First-principles data

monoclinic Ag<sub>2</sub>HgSnSe<sub>3</sub>S (Cm) by r2SCAN => maximum zone-centre vibrational frequency of the computational cell 313.9 1/cm, Ag<sub>2</sub>HgSnS<sub>4</sub>–Ag<sub>2</sub>HgSnSe<sub>4</sub> mixing energy (I-42m endmembers as reference) 0.816 meV per atom
HfTeHBr (Cm) by MACE-MPA-0+D3(BJ) (machine-learned potential) => maximum zone-centre vibrational frequency of the computational cell 1114 1/cm
LaY2CuO6 (Pm) by r2SCAN => maximum zone-centre vibrational frequency of the computational cell 666.7 1/cm
orthorhombic silver aluminum sulfide (AgAlS<sub>2</sub>) (Pna2<sub>1</sub>) by HSE06 => maximum zone-centre vibrational frequency of the computational cell 463.7 1/cm